Computed values

detailed balance with unit sticking on r2SCAN+rVV10//rev-vdW-DF2 predicts that SiClI3* on the Ni-terminated δ-Ni2Si(100) surface (axes b < a < c) (remark: the same calculation in rev-vdW-DF2 missed its lab check on binding energies; some starts fell apart, so it may be short-lived) has a log10 of the desorption rate constant in s⁻¹ at 200 °C of -3.8, a log10 of the desorption rate constant in s⁻¹ at 300 °C of -0.2 and a log10 of the desorption rate constant in s⁻¹ at 400 °C of 2.3.